Simulation summary

HgMg2 [R-3m, #166] by DFT (r2SCAN) → bulk modulus 46 GPa
dialuminium titanium pentaoxide [Pnma, #62] by DFT (r2SCAN) → density 3.64 g/cm³, energy above competing phases 89 meV/atom, cohesive energy 6.48 eV/atom; vs experimental value: Al2TiO5 (α, orthorhombic): density 3.68 g/cm³